DFT results

TiSnO4 (Cm), Vac_Sn, crystallographic site 2a located at 0.68, 0, 0.65 by r2SCAN with HSE06 band edges -> zero-phonon line for electron capture in charge state 0 2.38 eV, Franck–Condon relaxation energy on electron trapping by the 0 charge state 1.55 eV, mean phonon energy ħω for electron capture at q = 0 72 meV, lower bound on the Huang–Rhys factor S for electron capture in charge state 0 21.6, classical barrier height E_b for radiationless electron capture at defect charge 0 0.11 eV
KNbS4 (C2/c), neutral S vacancy, site 8f at 0.1 0.26 0.65, S-rich by r2SCAN+rVV10 -> energy of formation 0.1 eV
Ti2Pd3 (Cmcm), (1 1 0)-oriented surface, Pd termination above Ti by r2SCAN meta-GGA -> Δz of surface Pd (positive away from the slab center) -0.28 angstrom
BaMg5Bi4 (P-3m1), C_Bi, Wyckoff position 2d (1/3, 2/3, 0.4) by HSE06 hybrid DFT -> ε(1-/0) − E_v 0.00 eV, E_c − ε(1-/0) 0.59 eV
Ba5Bi2O10 (Cc), F_O, 4a site (0.45, 0.42, 0.37), in equilibrium with the host's decomposition products by r2SCAN with HSE06 band edges -> defect formation enthalpy with the Fermi energy at midgap -0.38 eV
SrPdGa3 (Cmcm), (1 0 1)-oriented surface, Ga termination above SrPdGa by r2SCAN meta-GGA -> electron work function 3.8 eV
NbSiSb (P4/nmm), Vac_Sb⁰, Sb-rich chemical potentials by r2SCAN meta-GGA -> defect formation energy (no ionic relaxation) 3.01 eV, variation of the total magnetic moment 0.0 μB
SiSe2 (P2_1/c), Si_Se, Wyckoff 4e, x = 0.49, y = 0.19, z = 0.73 by DD-RSH-CAM -> ε(2-/1-) − E_v 3.14 eV, E_c − ε(2-/1-) 0.72 eV
Mg3ZnIn2 (P4/mmm), (001) surface, ending in Mg over In and, on the other side, ending in In over Mg by r2SCAN meta-GGA -> averaged surface energy E_surf 0.77 J/m^2, half the trace of the mean surface stress tensor (tensile positive) 0.7 N/m
Ba2LaNbO6 (C2/m), La_Ba by r2SCAN with HSE06 band edges (remark: further charges may be stable) -> zero-phonon line energy E_ZPL for capture of a hole by the defect with charge 0 4.10 eV, lattice reorganization energy λ (h⁺ capture, initial q = 0) 0.86 eV, avg. phonon energy (h⁺ capture at q = 0) 75 meV, S (Huang–Rhys, lower bound) for h⁺ capture at q = 0 11.4, classical activation energy for non-radiative capture of a hole by the defect with charge 0 3.08 eV, peak photon energy emitted if hole capture by the 0 charge state is radiative 3.25 eV
ordered CdTe0.75Se0.25 (P-43m), Vac_Se by DD-RSH-CAM (remark: further charges may be stable) -> ε(0/2+) − E_v 1.23 eV, E_c − ε(0/2+) 0.61 eV
Ag2CdZn3Ga2S8 (P1), (0 0 1)-oriented surface, S termination above CdZn, from the bulk band edges by r2SCAN meta-GGA -> IP 6.2 eV
alpha-Al2O3 (R-3c), Ca on Al's site next to F on O's site by PBE0 -> ε(1+/2+) − E_v 0.66 eV, ε(0/1+) − E_v 1.06 eV, ε(2-/0) − E_v 8.03 eV
Ba2MnSi2O7 (C2/c), (0 1 0)-oriented surface, 2 Ba termination above 2 O by r2SCAN+U -> occupied surface-state level above the bulk VBM 0.18 eV, mean in-plane tensile surface stress -0.1 N/m
chalcopyrite ZnGeSb2, (1 0 1)-oriented surface, a half layer of Sb termination above Zn, Sb and Ge by r2SCAN+rVV10 -> Δz of surface Sb (positive away from the slab center) -0.18 angstrom
Sr2RhTaO6 (I4/m), H_i by r2SCAN with HSE06 band edges -> ε(0/1+) − E_v 2.45 eV, E_c − ε(0/1+) 0.57 eV